r2SCAN with a full core hole run on am-InGaZnO4, O atom (neighbours Ga at 1.95 Å (which has 3 O), Ga at 1.96 Å (5 O), In at 2.06 Å (4 O); 2.37 Å from the defect) at an O vacancy (charge 0; the missing O was bonded to 2 In, 1 Ga and 1 Zn; nearest metals Ga at 1.4 Å, In at 2.0 Å, Zn at 2.5 Å, In at 2.7 Å and Zn at 3.2 Å) (remark: such values missed their lab check; a learned potential made the glass) finished: ΔE_onset (O K-edge XAS, relative to the same atom without the defect) = -0.99 eV, shift in the center of gravity of the O K-edge absorption relative to the same atom without the defect = 0.14 eV